According to r2SCAN+rVV10, Pr4SbSe3 in Cmmm, orthorhombic (remark: 4f moments left out) has a net magnetic moment μ of 0.00 μB per atom.